{"compound": "orthorhombic YAgS2", "space_group": "P212121, No. 19", "system": "in the YAgSe2 lattice", "method": "r²SCAN", "average nearest-neighbor distance [Å]": 2.560, "average S-site bond length (5 nearest neighbors) [Å]": 2.852}
{"compound": "hexagonal FeGe", "space_group": "P6/mmm", "system": "-3.6% uniaxial strain along [1-100], other dimensions held", "method": "r²SCAN", "average nearest-neighbor distance [Å]": 2.447, "d_min(Fe–first shell) [Å]": 2.426, "d_max from Fe to its first coordination shell [Å]": 2.497}